Computed values

Hf3Zr2N5 (space group Immm) by r2SCAN -> N(E) within ~0.2 eV of EF 0.279 states/eV per atom
MoSeTe (space group P6_3mc) by rev-vdW-DF2 -> theoretical band gap 0.64 eV